DFT results

* SiH2(NEt2)2 adsorbed on Si(100)-(2×1), with one OH and one H on each dimer, and every OH on the same side of the row, not dissociated, surface concentration 0.42E14 cm-2: r2SCAN+rVV10 (remark: not checked against measurements) binding energy to the surface (negative if bound) -0.80 eV
* InMe3 adsorbed on GaN(0001), with NH2 on three in four of the top Ga atoms and NH3 on the rest, not dissociated, surface concentration 0.95E14 cm-2: RPBE-D3//r2SCAN+rVV10 (remark: not checked against measurements; the slab has an unscreened polarization field) binding energy to the surface (negative if bound) -0.73 eV
* H2S/diamond(100)-(2×1) with one H on every dimer atom, not dissociated, surface concentration 0.99E14 cm-2: r2SCAN+rVV10 (remark: not checked against measurements) binding energy to the surface (negative if bound) -0.16 eV
* CF4 on amorphous Si3N4 (4.3 NH2 and 4.3 NH per nm²), not dissociated, surface concentration 0.86E14 cm-2: rev-vdW-DF2//r2SCAN+rVV10 (remark: not checked against measurements; one small patch, and a learned potential made the glass; the surface is metastable, as it has a lower form) binding energy to the surface (negative if bound) -0.19 eV
* tBuOH adsorbed on bare monoclinic HfO2(-111), not dissociated, surface concentration 0.76E14 cm-2: RPBE-D3//r2SCAN+rVV10 (remark: at best metastable, as a reacted form is lower in r2SCAN+rVV10) binding energy to the surface (negative if bound) -1.35 eV
* O2* on the Si-terminated RhSi(011) surface (MnP structure type, axes b < a < c): r2SCAN+rVV10//rev-vdW-DF2 (remark: the same calculation in rev-vdW-DF2 missed its lab check) ΔE_ads (negative for stable adsorption) -2.06 eV, formation energy referenced to gas-phase H2O and H2 2.91 eV
* atomic N adsorbed on fluorinated wurtzite ZnO(10-10), with 11.9 F per nm², coverage of 0.75 nm⁻²: rev-vdW-DF2//r2SCAN+rVV10 (remark: not checked against measurements; the surface is metastable, as it has a lower form; a bond of the surface opens) binding energy to the surface (negative if bound) -2.04 eV, binding energy relative to ½ N2 (negative = more stable than ½ N2) 3.12 eV
* OH on an isolated monolayer of MoS2, not dissociated, surface concentration 0.72E14 cm-2: rev-vdW-DF2//r2SCAN+rVV10 (remark: not checked against measurements) binding energy to the surface (negative if bound) -0.76 eV
* atomic H adsorbed on Ru(0001), with a quarter layer of O in hcp hollows (2×2), coverage of 0.99 nm⁻²: rev-vdW-DF2 (remark: not checked against measurements) binding energy to the surface (negative if bound) -2.78 eV, binding energy relative to ½ H2 (negative = more stable than ½ H2) -0.35 eV
* MeNH2 adsorbed on bare Rh(111), not dissociated, surface concentration 1.01E14 cm-2: RPBE (remark: the same calculation in r2SCAN+rVV10 missed its lab check) binding energy to the surface (negative if bound) -0.64 eV
* MeNH2 adsorbed on bare C54-TiSi2(001), not dissociated, surface concentration 0.64E14 cm-2: rev-vdW-DF2 (remark: not checked against measurements; the thin slab distorts; the surface is metastable, as it has a lower form) binding energy to the surface (negative if bound) -1.42 eV
* SiCl2 adsorbed on silanol-terminated α-cristobalite SiO2(101), 4.9 single (non-geminal) silanols per nm², not dissociated, surface concentration 0.61E14 cm-2: r2SCAN+rVV10 (remark: this method missed its lab check; at best metastable, as a reacted form is lower in r2SCAN+rVV10) binding energy to the surface (negative if bound) -0.87 eV
* AlCl3 adsorbed on the bare (111) facet of Ir, not dissociated, surface concentration 0.98E14 cm-2: rev-vdW-DF2 (remark: the same calculation in r2SCAN+rVV10 missed its lab check; counts from the monomer, though the vapour can be largely dimers) binding energy to the surface (negative if bound) -1.95 eV
* SiMe3(OEt) adsorbed on bare α-MoO3(010), not dissociated, surface concentration 0.77E14 cm-2: HSE06-D3//r2SCAN+rVV10 (remark: not checked against measurements; the gap nearly closes, so it's sensitive to the cell and method; at best metastable, as a reacted form is lower in r2SCAN+rVV10) binding energy to the surface (negative if bound) -0.46 eV
* OH on (2×1) Si0.5Ge0.5(100) with the dimer dangling bonds saturated by hydrogen, one H per dimer atom, not dissociated, surface concentration 0.82E14 cm-2: HSE06-D3//r2SCAN+rVV10 (remark: not checked against measurements; one random arrangement of the alloy; a bond of the surface opens) binding energy to the surface (negative if bound) -2.69 eV
* MoOI2 adsorbed on Mo(110) already carrying 8.0 O adatoms per square nanometre, A = 1.12 nm²: rev-vdW-DF2 (remark: this method missed its lab check on clean surfaces; the layer rearranges into a higher form than its reference, and a lower one may exist) ΔE_ads (negative for stable adsorption) -4.61 eV
* Ni(tmeda)Cl2 adsorbed on Al/Ni-terminated NiAl(110), tmeda: tetramethylethylenediamine: optB88-vdW//rev-vdW-DF2 (remark: the same calculation in rev-vdW-DF2 missed its lab check) ΔE_ads (negative for stable adsorption) -1.77 eV, formation energy referenced to solid Ni and gas-phase CH4, NH3, HCl and H2 3.11 eV
* H2 adsorption on clean Ia-3 In2O3(111), not dissociated, surface concentration 0.56E14 cm-2: rev-vdW-DF2//r2SCAN+rVV10 binding energy to the surface (negative if bound) -0.10 eV
* CH4 adsorbed on bare Pt(111), coverage 0.94 per nm², intact: vdW-DF2 (remark: the same calculation in r2SCAN+rVV10 missed its lab check) binding energy to the surface (negative if bound) -0.15 eV
* CH2NH adsorbed on Si-terminated Mo3Si(110): optB88-vdW//rev-vdW-DF2 (remark: the same calculation in rev-vdW-DF2 missed its lab check) ΔE_ads (negative for stable adsorption) -1.65 eV, E_form (ref. CH4(g), NH3(g), H2(g)) 0.69 eV
* Hf(NEtMe)4 adsorbed on bare TiN(100), coverage 0.56 per nm², intact: r2SCAN+rVV10 (remark: this method missed its lab check) binding energy to the surface (negative if bound) -2.81 eV
* HCl_ads on tungsten (110): optB88-vdW//rev-vdW-DF2 (remark: the same calculation in rev-vdW-DF2 missed its lab check) ΔE_ads (negative for stable adsorption) -0.35 eV
* HfCp(NMe2)3 adsorbed on a free monolayer of WSe2, not dissociated, surface concentration 0.66E14 cm-2: ωB97M-V//r2SCAN+rVV10 (remark: not checked against measurements) binding energy to the surface (negative if bound) -0.92 eV
* EtOH adsorbed on 4H-SiC(0001), with one OH on each top Si atom, coverage 1.02 per nm², intact: ωB97M-V//r2SCAN+rVV10 (remark: not checked against measurements; an idealized termination) binding energy to the surface (negative if bound) -0.51 eV